With r2SCAN+rVV10, we obtain for interstitial Co in 3R-MoS$_{2}$ a distance from the Co atom to its nearest neighbour, S (charge +1) of 2.27 Å and a distance from the Co atom to its nearest neighbour, S (charge 0) of 2.09 Å.